Simulation summary

Task: estimate the DFT-PBE result for ordered Cs2Te2.5Se0.5 [Cm, monoclinic].
Answer: mean distance from Te to its nearest neighbour 2.746 Å and mean distance from Se to its nearest neighbour 2.635 Å